## orthorhombic MoNiP [Pnma, no. 62]
r2SCAN results
bulk modulus: 252 GPa

## cubic tantalum monoxide [Pm-3m, no. 221]
r2SCAN results
energy of formation: -2.16 eV per atom